First-principles data

| Formula | Space group | System | Functional | Remark | Result |
|---|---|---|---|---|---|
| Y8Zn2In | C2/m, #12 | - | GGA-PBEsol | - | density of electronic states g(E) within roughly 0.4 eV on either side of the Fermi level 0.942 states/eV per atom; Voigt–Reuss–Hill shear modulus 29.37 GPa; aggregate Young's modulus Y (VRH) 73.97 GPa; isotropic Poisson ratio (VRH) 0.259; longitudinal sound velocity v_l (polycrystalline) 4.080 km s⁻¹; S-wave velocity of the polycrystalline material 2.326 km s⁻¹ |
| Na16Ba6N | Im-3m, #229 | neutral vacant Na site (6-fold site), 46-atom supercell | r²SCAN | - | density of electronic states g(E) within roughly 0.4 eV on either side of the Fermi level 0.752 states/eV per atom |
| cubic titanium trialuminide | - | Al-site Pt, 1/24 substitution | MS-PBEl | - | density of electronic states g(E) within roughly 0.4 eV on either side of the Fermi level 0.466 states/eV per atom |
| ordered FeIn0.125Ga0.125Al0.75 | Fmmm, #69 | - | MS1 | doubtful: the cells may be in different spin or electronic states, so their differences needn't come from the stated change | density of electronic states g(E) within roughly 0.4 eV on either side of the Fermi level 0.471 states/eV per atom; DOS spin polarization near E_F -42.98 %; maximum local spin moment 1.116 μB |
| CrB-type yttrium monosilicide | - | Si-site As, 1/16 substitution | r2SCAN+SOC | - | density of electronic states g(E) within roughly 0.4 eV on either side of the Fermi level 0.480 states/eV per atom |
| Ta2AuAl | Immm, #71 | Au-site Li, 1/9 substitution | r²SCAN | - | density of electronic states g(E) within roughly 0.4 eV on either side of the Fermi level 0.551 states/eV per atom |
| Ti2GaC MAX phase | - | Ti-site Pt, 1/16 substitution | r²SCAN | - | density of electronic states g(E) within roughly 0.4 eV on either side of the Fermi level 0.435 states/eV per atom |
| Mn2Fe2Ni2Pd | Imm2 | - | r²SCAN | - | density of electronic states g(E) within roughly 0.4 eV on either side of the Fermi level 0.636 states/eV per atom; DOS spin polarization near E_F -46.43 %; maximum local spin moment 3.687 μB |
| MgRh2Pt | P4/mmm, #123 | Mg-site Cd, 1/8 substitution | r2SCAN+SOC | - | density of electronic states g(E) within roughly 0.4 eV on either side of the Fermi level 0.814 states/eV per atom |
| HfPtSe2Te2 | P-3m1 | Bi substituting for Te, 1 in 8 | r2SCAN+rVV10 | - | density of electronic states g(E) within roughly 0.4 eV on either side of the Fermi level 0.223 states/eV per atom |
| Pd3Bi2S2 | I213 | neutral Bi vacancy, 28-atom cell | r2SCAN+SOC | - | density of electronic states g(E) within roughly 0.4 eV on either side of the Fermi level 0.338 states/eV per atom |
| Hf2Bi3Sb3 | Cm, #8 | - | optB88-vdW | - | density of electronic states g(E) within roughly 0.4 eV on either side of the Fermi level 0.495 states/eV per atom |
| Ba2As | Fm-3m, #225 | - | rev-vdW-DF2 | - | density of electronic states g(E) within roughly 0.4 eV on either side of the Fermi level 0.742 states/eV per atom |
| Ti5NbIr6 | Immm, #71 | neutral vacant Ir site (next to 5 Ir, 2 Nb and 6 Ti), 24-atom supercell | MVS | - | density of electronic states g(E) within roughly 0.4 eV on either side of the Fermi level 0.654 states/eV per atom |
| In2Al2N3P | Pm, #6 | N-site C (site 1 of 3), 1/12 substitution | HISS | - | density of electronic states g(E) within roughly 0.4 eV on either side of the Fermi level 0.118 states/eV per atom |
| La2AgGa10 | C2/m, #12 | neutral vacant Ga site (site 3 of 4), 26-atom supercell | TM | - | density of electronic states g(E) within roughly 0.4 eV on either side of the Fermi level 0.338 states/eV per atom |
| HfTi2Ni2Si3 | Pm, #6 | neutral Hf-on-Ni antisite (3-fold site), 32-atom supercell | r2SCAN+rVV10 | - | density of electronic states g(E) within roughly 0.4 eV on either side of the Fermi level 0.672 states/eV per atom |
| CaPtGeSi2 | I4mm | Pb substituting for Ge, 1 in 9 | HSE | - | density of electronic states g(E) within roughly 0.4 eV on either side of the Fermi level 0.244 states/eV per atom |
| YNi2Zn | Pmma | Pd substituting for Ni (11-fold site), 25% Pd | GGA-PBEsol | - | density of electronic states g(E) within roughly 0.4 eV on either side of the Fermi level 0.690 states/eV per atom |
| YAuAgAl | F-43m, #216 | neutral Au-on-Al antisite, 32-atom supercell | MGGAC | - | density of electronic states g(E) within roughly 0.4 eV on either side of the Fermi level 0.391 states/eV per atom |
| ordered Hf0.25Zr0.75Sb0.5As0.5 | P3m1, #156 | - | HSE | - | density of electronic states g(E) within roughly 0.4 eV on either side of the Fermi level 0.241 states/eV per atom |
| Mg8LaSb6 | R-3, #148 | - | r2SCAN+SOC | - | density of electronic states g(E) within roughly 0.4 eV on either side of the Fermi level 0.223 states/eV per atom |
| ScNi4Au | F-43m, #216 | Ni-site Zn, dopant: Zn, 6.25% | r²SCAN | - | density of electronic states g(E) within roughly 0.4 eV on either side of the Fermi level 0.895 states/eV per atom |
| AuBi2As | R3m, #160 | Bi-site Sn (site 1 of 2), dopant: Sn, 7.14% | HSE | - | density of electronic states g(E) within roughly 0.4 eV on either side of the Fermi level 0.384 states/eV per atom |